TM predicts that a neutral Y interstitial in La6YS8 in I4/mmm (30-atom cell, from the pure elements) (remark: doubtful: it includes the strain energy of another functional's geometry) has a defect formation energy of -1.4 eV.
DFT-r2SCAN gives neutral Sc_Mn in Mn1 Rh6 Sc1 in Pmmm, orthorhombic (pure-element reservoirs, 32-atom supercell) a defect formation energy of -1.8 eV.
r2SCAN+SOC predicts that neutral V_Si (site 3 of 3) in ordered Sn0.4Si0.6 in I-4m2, tetragonal (silicon-rich, 30 atoms/cell) (remark: doubtful: it includes the strain energy of another functional's geometry) has a defect formation energy of 1.9 eV.
r2SCAN+D3(BJ) gives neutral V_Cl in a sheet of Cl6 Cu2 Mo1 (pure-element reservoirs, 36-atom supercell) (remark: doubtful: it includes the strain energy of another functional's geometry) a defect formation energy of 2.0 eV.
optB88-vdW predicts that neutral Cl_i in Cl6 Ir1 K1 Ni1 in P312, trigonal (pure-element reservoirs, 27-atom supercell) (remark: doubtful: it includes the strain energy of another functional's geometry) has a defect formation energy of 0.1 eV.
r2SCAN+rVV10 predicts that neutral V_Nb in ordered Ta0.5Nb0.5Co2 in P-6m2, hexagonal (pure-element reservoirs, 36-atom supercell) has a defect formation energy of 2.4 eV.
DFT (LDA) predicts that neutral V_Br (4-fold site) in Ag1 Br3 Rb1 in I4/m, tetragonal (pure-element reservoirs, 30-atom supercell) (remark: doubtful: it includes the strain energy of another functional's geometry) has a defect formation energy of 1.4 eV.
OFR2 gives a neutral C vacancy (next to 3 Hf, 2 Nb and 1 Ta) in Hf3Ta2NbC6 in P-1 (24-atom cell, from the pure elements) (remark: doubtful: it includes the strain energy of another functional's geometry) a defect formation energy of 1.4 eV.
DFT-PBEsol gives a neutral Zn-on-Cd antisite (site 1 of 3) in Cd6ZnS7 in I-4m2 (28-atom cell, from the pure elements) a defect formation energy of -0.3 eV.
DFT-PBEsol predicts that neutral In_Sc in Cu1 In1 Sc1 in P31m, trigonal (pure-element reservoirs, 27-atom supercell) has a defect formation energy of 1.4 eV.
DFT-HSE06 predicts that a neutral Zn vacancy in MgZnO2 in P63mc (32-atom cell, from the pure elements) (remark: doubtful: it includes the strain energy of another functional's geometry) has a defect formation energy of 6.7 eV.
SevenNet-0 (machine-learned potential) predicts that neutral H_i in ordered In0.875Ga0.125Sb in Pmm2, orthorhombic (pure-element reservoirs, 32-atom supercell) has a defect formation energy of 0.4 eV.
DFT-HSE06 gives neutral Au_Ni in Au1 Ga3 Ni4 in P4/mmm, tetragonal (pure-element reservoirs, 32-atom supercell) (remark: doubtful: it includes the strain energy of another functional's geometry) a defect formation energy of 1.1 eV.
SevenNet-0 (machine-learned potential) predicts that neutral V_Mo in Mo2 P3 in P-6m2, hexagonal (phosphorus-rich, 35 atoms/cell) has a defect formation energy of 0.1 eV.
PET-OMAD-S (machine-learned potential) predicts that neutral Al_i in Al1 As6 In5 in P-1, triclinic (pure-element reservoirs, 36-atom supercell) has a defect formation energy of -0.3 eV.
SevenNet-0 (machine-learned potential) gives neutral V_N in Ge1 Mn6 N2 Zn1 in P4/mmm, tetragonal (pure-element reservoirs, 40-atom supercell) a defect formation energy of 1.2 eV.